First-principles data

Formula	Space group	Method	Lowest zone-centre optic mode frequency (negative when imaginary) [cm^-1]
Ti3Co2Cu2	I4/mmm	MACE-MPA-0 (machine-learned potential)	102.7
TiMnIrRu	P4_2/mmc, No. 131	PET-OMat-S (machine-learned potential)	104.1
CuAgPtNiAl4	Pmmm	DFT-PBEsol	38.88
Co3GaC	Pm-3m, No. 221	SOGGA	171.3